crystal  space group  system  theory  remark  result
In₂Al₂AsP₃  P4̄m2  -  r²SCAN  -  volume per atom 23.6 Å^3/atom
BaIrNiAs₂  I4̄m2  -  r²SCAN  -  formation energy -0.71 eV per atom
KAg₂RhF₆  R3̄  -  r²SCAN  -  volume per atom 15.5 Å^3/atom
CuCoS₂  P2₁/m  -  PET-OMat-S (machine-learned potential)  -  formation energy -0.31 eV per atom
LiMgGaO₃  Imm2  -  r²SCAN  -  me* 0.36 m₀
BeCuGe₂As₄  I4̄2m  -  vdW-DF3-opt2  -  computed band gap 0.00 eV
HfAg2In  F-43m  -  SCAN  -  volume per atom 18.9 Å^3/atom
LuScO2  R-3m  -  PBEsol  -  formation energy -2.96 eV per atom
FeZn5  R32  -  LDA  not the ground state  computed band gap 0.00 eV
BeCdSe₂  Cm  -1.5% equibiaxial strain in (010)  r²SCAN  -  energy relative to the unstrained structure 4.011 meV atom⁻¹; mean biaxial stress (tension positive) -1.933 GPa
Mg₂CdI₆  C2/m  -  rVV10  -  G_Hill 9.79 GPa; Hill-averaged Young's modulus 25.22 GPa; Poisson's ratio νH in the Hill approximation 0.288
TiCrRu₂Ir₄  P4/mmm  -  LDA  doubtful: it includes the strain energy of another functional's geometry  formation energy -0.35 eV per atom